Task: estimate the DFT (PBEsol) result for AuAg2Cu2In7 (P2) (-3% biaxial strain in the (001) plane, other dimensions held).
Answer: calculated bandgap energy 0.0 eV

Q: What does HSE06@PBE give for SnSiO₄ (C222₁)?
A: The calculated bandgap energy is 4.8 eV.

Task: estimate the rev-vdW-DF2 result for CaFeCO₂ (P4/mmm).
Answer: calculated bandgap energy 0.0 eV

Q: What does LDA (VWN) give for CoPd₂Ni (Cm)?
A: The calculated bandgap energy is 0.0 eV.